Li3NbO4 (lithium niobium oxide) [I-43m, no. 217], magnesium-on-lithium substitution, defect formation energy minimized over growth conditions by r2SCAN with HSE06 band edges (remark: further charges may be stable) => E_form at the VBM (q = +1) -3.76 eV, E_form at the VBM (q = 0) 0.56 eV
strontianite (SrCO3) [Pnma, no. 62], fluorine-on-oxygen substitution, 4c site at fractional coordinates (0.1, 0.25, 0.59), growth optimized for forming this defect by r2SCAN with HSE06 band edges (remark: further charges may be stable) => E_form at the VBM (q = +1) -0.93 eV, E_form at the VBM (q = 0) 2.44 eV, E_form at the VBM (q = -1) 5.82 eV
NASICON-type NaHf2(AsO4)3, praseodymium-on-sodium substitution, defect formation energy minimized over growth conditions by r2SCAN with HSE06 band edges => E_form at the VBM (q = +2) -4.23 eV, E_form at the VBM (q = +1) -0.06 eV, E_form at the VBM (q = 0) 2.76 eV, E_form at the VBM (q = -1) 7.63 eV, E_form at the VBM (q = -2) 10.95 eV
filled skutterudite CeFe4P12, oxygen-on-phosphorus substitution, defect formation energy minimized over growth conditions by r2SCAN with HSE06 band edges => E_form at the VBM (q = +1) 2.54 eV
Ag2HgGeTeS3 [Cm], Te vacancy, in the growth that favours it most by r2SCAN+rVV10 with HSE06 band edges => E_form at the VBM (q = +2) 0.99 eV, E_form at the VBM (q = 0) 0.99 eV, E_form at the VBM (q = -2) 2.38 eV
ordered ZrSe1.5S0.5 [Pmn21, no. 31], missing sulfur atom, defect formation energy minimized over growth conditions by r2SCAN+rVV10 with HSE06 band edges (remark: further charges may be stable) => E_form at the VBM (q = +2) 0.45 eV, E_form at the VBM (q = +1) 1.30 eV, E_form at the VBM (q = 0) 2.46 eV
stannite-type Cu2ZnGeS4, antisite copper on the zinc sublattice, defect formation energy minimized over growth conditions by r2SCAN with HSE06 band edges => E_form at the VBM (q = 0) 0.73 eV, E_form at the VBM (q = -1) 0.82 eV
hexagonal InN, zirconium-on-indium substitution, in equilibrium with the competing phases the host would decompose into by r2SCAN with HSE06 band edges (remark: further charges may be stable; Its formation energy is below zero at every Fermi level, so either the crystal takes up this defect in bulk, or a competing phase that would limit it isn't listed) => E_form at the VBM (q = +1) -1.26 eV, E_form at the VBM (q = 0) -0.60 eV
Y3GaS6 (yttrium gallium sulfide) [Cmc21, no. 36], sulfur interstitial, defect formation energy minimized over growth conditions by r2SCAN with HSE06 band edges => E_form at the VBM (q = +2) -0.33 eV, E_form at the VBM (q = +1) 0.78 eV, E_form at the VBM (q = 0) 1.26 eV, E_form at the VBM (q = -1) 3.85 eV, E_form at the VBM (q = -2) 5.75 eV
half-Heusler TaRuSb, missing tantalum atom, defect formation energy minimized over growth conditions by r2SCAN with HSE06 band edges => E_form at the VBM (q = +1) 1.63 eV, E_form at the VBM (q = 0) 2.37 eV, E_form at the VBM (q = -1) 3.11 eV, E_form at the VBM (q = -2) 3.86 eV, E_form at the VBM (q = -3) 4.74 eV
Ca3ZrSi2O9 [P21/c, no. 14], phosphorus-on-silicon substitution, 4e (0.4, 0.14, 0.81), under optimal growth conditions for forming this defect by r2SCAN with HSE06 band edges (remark: further charges may be stable) => E_form at the VBM (q = +1) -3.33 eV, E_form at the VBM (q = 0) 1.57 eV, E_form at the VBM (q = -1) 6.50 eV
Sr2InTaO6 (strontium indium tantalum oxide) [C2/m, no. 12], promethium-on-strontium substitution, defect formation energy minimized over growth conditions by r2SCAN with HSE06 band edges => E_form at the VBM (q = +1) -3.11 eV, E_form at the VBM (q = 0) 2.00 eV, E_form at the VBM (q = -1) 7.17 eV